Calculations on Cd1 Hg1 Te2 (P3m1) (+0.5% equibiaxial strain in (0001)) with Stillinger-Weber (force field) yield a strain energy of 0.397 meV atom⁻¹ and an average in-plane stress (tensile positive) of 0.382 GPa.